- film of AgInSe2(110) [I-42d] on InGaAs2(100) [P-4m2] [zincblende (110)]: r2SCAN+rVV10 work of separation 1.15 J/m², shortest distance across 2.45 Å, interface dipole 0.142 eV